First-principles data

r2SCAN+U predicts that a (01-12)-oriented AlFeF6 surface (space group #148) (outermost layer F, subsurface 2 F) has a surface energy per unit area of 0.89 J/m2.